{"formula": "C20H14N2", "sg": "P-1, #2", "case": "at 1 GPa", "xc": "non-SCC DFTB+LJ (tight binding)", "remark": "doubtful", "average electron effective mass [m₀]": 9.12}
{"formula": "CdNb2O6", "sg": "C2/m", "case": "-2.4% biaxial strain in the (001) plane", "xc": "DFT (r2SCAN)", "median energy of optical transitions [eV]": 7.862, "total energy per atom referenced to zero strain [meV atom⁻¹]": 11.76, "mean in-plane stress (negative in compression) [GPa]": -5.626}
{"formula": "CuGa2Te4", "sg": "Aem2", "xc": "MACE-MPA-0 (machine-learned potential)", "bulk modulus [GPa]": 28}
{"formula": "C18H14N2S4", "sg": "P21/c, #14", "case": "+1% biaxial strain in the (100) plane, other dimensions held", "xc": "HSE06+D3(BJ)", "calculated E_g (direct) [eV]": 3.173, "total energy per atom referenced to zero strain [meV atom⁻¹]": 0.180, "mean in-plane stress (negative in compression) [GPa]": 0.232}
{"formula": "AgSbO2", "sg": "R-3m, #166", "xc": "DFT (PBEsol)", "enthalpy of formation [eV per atom]": -0.25}
{"formula": "Sc5SiSe4S", "sg": "C2/m", "xc": "revTPSS", "density of states N(E) averaged over approximately E_F ± 0.4 eV [states/eV per atom]": 0.240}
{"formula": "Hf3Ge2", "sg": "P4/mbm, #127", "case": "at 7.5 GPa", "xc": "hybrid DFT (HSE06)", "mean atomic volume [Å3/atom]": 18.0}
{"formula": "Nb3TaC2N2", "sg": "P3m1, #156", "xc": "DFT (r2SCAN)", "mean atomic volume [Å3/atom]": 11.2}
{"formula": "hexagonal strontium nickelate", "case": "+2.4% biaxial strain in the (11-20) plane", "xc": "hybrid DFT (HSE06)", "remark": "doubtful", "average electron effective mass [m₀]": 1.31}
{"formula": "CaLaGaSn", "sg": "Amm2", "xc": "hybrid DFT (HSE06)", "remark": "without LO-TO splitting", "top zone-centre optical mode [1/cm]": 178}
{"formula": "trirutile-type magnesium ditantalate", "xc": "DFT (r2SCAN)", "hole effective mass (harmonic mean over directions) [m₀]": 1.965}
{"formula": "ScGeBiTe4", "case": "sheet, +1.5% biaxial strain in its plane", "xc": "mTASK", "remark": "doubtful", "E_vac − E_VBM [eV]": 6.08}
{"formula": "karelianite (vanadium trioxide)", "xc": "TM", "magnetization M [μB per atom]": 0.80}
{"formula": "AlW4Ti5", "sg": "P4/mmm, #123", "xc": "DFT (PBEsol)", "mean atomic volume [Å3/atom]": 15.6}
{"formula": "W7V", "sg": "P4/mmm, #123", "xc": "DFT (r2SCAN)", "density of states N(E) averaged over approximately E_F ± 0.2 eV [states/eV per atom]": 0.358, "isotropic shear modulus μ (Hill approximation) [GPa]": 145.5, "aggregate Young's modulus Y (VRH) [GPa]": 376.6, "elastic stiffness coefficient c11 [GPa]": 495.2, "elastic stiffness coefficient c12 [GPa]": 231.1, "elastic stiffness coefficient c13 [GPa]": 190.9}
{"formula": "Sn3In3Ag4", "sg": "P2/c, #13", "xc": "DFT (r2SCAN)", "mean atomic volume [Å3/atom]": 23.8}